According to optB88-vdW//r2SCAN+rVV10, the reaction [C6H6N]* + TaCl5 → Cl* + [C6H6N]TaCl4* at a full inhibitor layer of aniline (bound by aniline → C6H6N* + ½ H2; 2.7 per nm²) on clean (110) facet of W (supercell area of 1.48 nm²) (remark: not checked against measurements; an unconfirmed saddle) has an ETS relative to the separated reactants of -0.97 eV and an Ea from the adsorbed state of 0.27 eV.

At the optB88-vdW//r2SCAN+rVV10 level, the reaction Ru(EtCp)2 → C14H17Ru* + H* (by C-H scission; Ru(EtCp)2 = bis(ethylcyclopentadienyl)ruthenium) at a full inhibitor layer of (dimethylamino)trimethylsilane (bound by SiMe3(NMe2) → SiC5H14N* + ½ H2; 1.9 per nm²), less one molecule per cell, on clean (110) facet of Cu (supercell area of 1.08 nm²) (remark: not checked against measurements) shows an ETS relative to the separated reactants of -0.10 eV, an Ea from the adsorbed state of 1.26 eV, a shift of the transition-state energy by the inhibitor, inhibited less uninhibited surface, each at its best site of -0.02 eV and an E(adsorbed products) − E(separated reactants) of -1.10 eV.

According to transition-state theory on r2SCAN+rVV10, the reaction [C6H6N]* + ZnEt2 → Et* + [C6H6N]ZnEt (ZnEt2 = diethylzinc) at a full inhibitor layer of aniline (bound by aniline → C6H6N* + ½ H2; 4.5 per nm²) on bare (100) face of TiN (lateral cell area 1.78 nm², under 10 Pa of gas) (remark: not checked against measurements; from a constrained structure, not a true saddle; with estimated vibrations) has a log10(net TOF / s⁻¹) at 150 °C, without competing reactions of -17.2, a log10(net TOF / s⁻¹) at 250 °C, without competing reactions of -13.7 and a log10(net TOF / s⁻¹) at 350 °C, without competing reactions of -11.4.

At the transition-state theory on r2SCAN+rVV10 level, the reaction Hf(NO3)4 → Hf(NO3)3* + NO3* at a full inhibitor layer of aniline (bound by aniline + OH* → C6H6N* + H2O; 4.2 per nm²), less one molecule per cell, on amorphous HfO₂ with 6.7 OH/nm² (lateral cell area 1.19 nm², under 10 Pa of gas) (remark: not checked against measurements; from a constrained structure, not a true saddle; one patch of a glass that a learned potential made; the product can fall back, so it assumes a further step that takes 1 s; with estimated vibrations) shows a log10(net TOF / s⁻¹) at 150 °C, without competing reactions of -6.4, a log10(net TOF / s⁻¹) at 250 °C, without competing reactions of -8.2 and a log10(net TOF / s⁻¹) at 350 °C, without competing reactions of -9.5.

At the transition-state theory on ωB97M-V//r2SCAN+rVV10 level, bis(ethylcyclopentadienyl)ruthenium adsorbed on a full inhibitor layer of (3-aminopropyl)triethoxysilane (bound by APTES + H* → SiC7H18NO2* + C2H6O; 0.7 per nm²) on methylated a-SiO₂ (SiOCH model) with 2.8 Si-CH₃ and 1.4 OH per nm² (supercell area of 1.45 nm²) (remark: not checked against measurements; one patch of a glass that a learned potential made; the slab may have a lower form; with estimated vibrations) shows an Arrhenius activation energy of molecular desorption at 250 °C of 0.83 eV, a log10 of the first-order rate constant for molecular desorption in s⁻¹ at 150 °C of 8.4, a log10 of the first-order rate constant for molecular desorption in s⁻¹ at 250 °C of 10.3 and a log10 of the first-order rate constant for molecular desorption in s⁻¹ at 350 °C of 11.5.

According to r2SCAN+rVV10, the reaction [C2H3O2]* + CoCp(CO)2 → [C2H3O2]Co(C5H5)(CO)* + CO (CoCp(CO)2 = dicarbonyl(cyclopentadienyl)cobalt) at a full inhibitor layer of acetic acid (bound by AcOH → C2H3O2* + ½ H2; 7.6 per nm²) on clean (0001) facet of Ru (supercell area of 1.57 nm²) (remark: not checked against measurements) has an E(adsorbed products) − E(separated reactants) of 1.69 eV and an E(separated products) − E(separated reactants) of 1.79 eV.

At the transition-state theory on rev-vdW-DF2//r2SCAN+rVV10 level, the reaction Si3H8 → SiH(SiH3)2* + H* on Ge(100)-p(2×2) (bare surface, buckled dimers) (lateral cell area 1.28 nm², under 10 Pa of gas) (remark: this method missed its lab check on sticking probabilities; a lower path may exist) shows a log10(net TOF / s⁻¹) at 150 °C, without competing reactions of 0.0, a log10(net TOF / s⁻¹) at 250 °C, without competing reactions of -0.2, a log10(net TOF / s⁻¹) at 350 °C, without competing reactions of -0.6 and a log10(net TOF / s⁻¹) at 450 °C, without competing reactions of -2.0.

At the transition-state theory on optB88-vdW//r2SCAN+rVV10 level, the reaction C5H13O2Si* + H2 → C5H14O2Si + H* at a full inhibitor layer of trimethoxy(propyl)silane (bound by Si(nPr)(OMe)3 + H* → SiC5H13O2* + CH4O; 2.0 per nm²) on amorphous WO₃ surface bearing 4.1 OH groups per square nanometer, a model of the native oxide on W metal (lateral cell area 1.46 nm², under 10 Pa of gas) (remark: r2SCAN+rVV10 missed its lab check on layers' densities and losses; one patch of a glass that a learned potential made; the saddle covers only part of the step; with estimated vibrations) shows a log10(net TOF / s⁻¹) at 150 °C, without competing reactions of -27.3, a log10(net TOF / s⁻¹) at 250 °C, without competing reactions of -21.6, a log10(net TOF / s⁻¹) at 350 °C, without competing reactions of -17.7 and a log10(net TOF / s⁻¹) at 450 °C, without competing reactions of -14.9.

According to r2SCAN+rVV10, an inhibitor layer of aniline (bound by aniline → C6H6N* + ½ H2) on bare Rh(111) (0.99 nm² cell, 1.0 molecules per nm²) has a surface work function of 4.36 eV.

According to transition-state theory on optB88-vdW//r2SCAN+rVV10, the reaction [C2H5O]* + MoCl5 → Cl* + [C2H5O]MoCl4 at a full inhibitor layer of ethanol (bound by EtOH + OH* → C2H5O* + H2O; 4.5 per nm²) on monoclinic ZrO₂(1̄11), hydroxylated (4.5 bridging OH per nm²) (lateral cell area 1.33 nm², under 10 Pa of gas) (remark: not checked against measurements; from a constrained structure, not a true saddle; in the adsorbed product the ligand only bridges to the surface; the top may be a constrained point on the way into the layer; with estimated vibrations) has a log10(net TOF / s⁻¹) at 250 °C, without competing reactions of 3.5, a log10(net TOF / s⁻¹) at 400 °C, without competing reactions of 2.6 and a log10(net TOF / s⁻¹) at 550 °C, without competing reactions of 2.0.

According to transition-state theory on optB88-vdW//r2SCAN+rVV10, the reaction [C6H5N]H* + MoO2Cl2 → [C6H5N]MoOCl2(OH)* at a full inhibitor layer of aniline (bound by aniline → C6H6N* + H*; 3.6 per nm²) on adsorbate-free (111) surface of CoSi₂ whose outermost trilayer is Si-Co-Si (lateral cell area 1.10 nm², under 10 Pa of gas) (remark: not checked against measurements; an unconfirmed saddle; the product can fall back, so it assumes a further step that takes 1 s; with estimated vibrations) has a log10(net TOF / s⁻¹) at 250 °C, without competing reactions of -11.8, a log10(net TOF / s⁻¹) at 400 °C, without competing reactions of -12.3 and a log10(net TOF / s⁻¹) at 550 °C, without competing reactions of -12.7.

At the transition-state theory on rev-vdW-DF2//r2SCAN+rVV10 level, trimethoxy(propyl)silane adsorbed on clean (0001) facet of Co (lateral cell area 1.47 nm², under 10 Pa of gas) (remark: this method missed its lab check on desorption) shows a base-10 logarithm of the equilibrium fractional coverage of the intact adsorbate at 250 °C, without reactions of -5.2.

At the r2SCAN+rVV10 level, the reaction Hf(NEtMe)4 → Hf(NEtMe)3* + NEtMe* (Hf(NEtMe)4 = tetrakis(ethylmethylamido)hafnium) on bare TiC(100) (1.21 nm² cell) (remark: this method missed its lab check on barriers; a higher saddle may lie on the way; crowded by its periodic images) shows an Ea from the adsorbed state of 1.02 eV and an ETS relative to the separated reactants of -1.42 eV.

At the transition-state theory on ωB97M-V//r2SCAN+rVV10 level, HfCl4 adsorbed on Si₀.₅Ge₀.₅(100) with Si–Ge dimers each carrying OH on the Si and H on the Ge, the OH alternating sides along the row (lateral cell area 1.22 nm², under 10 Pa of gas) (remark: not checked against measurements; one random arrangement of the alloy) shows a base-10 logarithm of the equilibrium fractional coverage of the intact adsorbate at 250 °C, without reactions of -1.1.

At the optB88-vdW//r2SCAN+rVV10 level, the reaction Hf(MeCp)2Me2 → Hf(MeCp)2Me* + Me* (Hf(MeCp)2Me2 = dimethylbis(methylcyclopentadienyl)hafnium) on bare C54-TiSi₂(001) slab (supercell area of 1.57 nm²) (remark: r2SCAN+rVV10 missed its lab check on barriers; includes a rearrangement of the surface; its electronic state is in doubt; the saddle may be that of another motion; the slab has a lower form) shows an Ea from the adsorbed state of 0.55 eV.

According to rev-vdW-DF2//r2SCAN+rVV10, the reaction Ru(EtCp)2 → Ru(EtCp)* + EtCp* (Ru(EtCp)2 = bis(ethylcyclopentadienyl)ruthenium) on bare NiSi(010), in the setting Pnma, whose b is the shortest axis (1.13 nm² cell) (remark: not checked against measurements; the slab has a lower form) has an E(adsorbed products) − E(separated reactants) of -2.86 eV.

According to transition-state theory on optB88-vdW//r2SCAN+rVV10, the reaction MoO2(acac)2 → MoO2(acac)* + acac* (opening one of the surface's Si-Si bonds; MoO2(acac)2 = bis(acetylacetonato)dioxomolybdenum) on Si(100)-(2×1), with one H on each dimer atom (2.36 nm² cell, gas at 10 Pa) (remark: r2SCAN+rVV10 missed its lab check on sticking probabilities; a higher saddle may lie on the way; an unconfirmed saddle; with estimated vibrations) has a log10(k/s⁻¹) from the adsorbed state at 250 °C of -4.0.

At the transition-state theory on HSE06-D3(BJ)//r2SCAN+rVV10 level, the reaction MoO2Cl* + H2 → MoHO2* + HCl on wurtzite CoO(0001) with 5.7 bridging OH per nm² (a model of cobalt's native oxide), carrying the product of MoO2Cl2 → MoO2Cl* + Cl* (lateral cell area 1.40 nm², under 10 Pa of gas) (remark: not checked against measurements) shows an Arrhenius activation energy of the surface reaction starting from the adsorbed state at 250 °C of 0.99 eV, a log10(k/s⁻¹) from the adsorbed state at 250 °C of 0.7, a base-10 logarithm of the reverse rate coefficient in s⁻¹ at 250 °C of 10.0 and a base-10 logarithm of the reactive sticking coefficient, 250 °C of -14.4.

At the transition-state theory on optB88-vdW//r2SCAN+rVV10 level, tricarbonyl(cycloheptatriene)molybdenum adsorbed on a full inhibitor layer of acetic acid (bound by AcOH → C2H3O* + O* + ½ H2; 3.9 per nm²), less one molecule per cell, on clean (110) facet of Mo (supercell area of 1.54 nm²) (remark: not checked against measurements; with estimated vibrations) shows an Arrhenius activation energy of molecular desorption at 250 °C of 1.57 eV, a log10 of the first-order rate constant for molecular desorption in s⁻¹ at 150 °C of 2.6, a log10 of the first-order rate constant for molecular desorption in s⁻¹ at 250 °C of 6.2 and a log10 of the first-order rate constant for molecular desorption in s⁻¹ at 350 °C of 8.6.

At the r2SCAN+rVV10 level, the reaction HfCp(OMe)3 → Hf(C5H5)(OMe)2* + OMe* (HfCp(OMe)3 = (cyclopentadienyl)trimethoxohafnium) on disordered RuO₂ layer on Ru(0001), with 3.8 OH per nm² (a model of ruthenium's native oxide) (supercell area of 1.57 nm²) (remark: one patch of a glass that a learned potential made; the saddle may be that of another motion) shows a Bader charge on the reacting Ru atom in the transition state of 1.35 e and a Bader charge on the reacting Hf atom in the transition state of 2.52 e.